Simulation summary

With PET-OMat-S (machine-learned potential), we obtain for AuTe2I (Pmma, No. 51) (biaxial ε_∥ = -1.2%, (001) plane) a strain-induced change in total energy of 1.703 meV/atom and a direction-averaged in-plane stress σ_ip (positive for tension) of -0.714 GPa.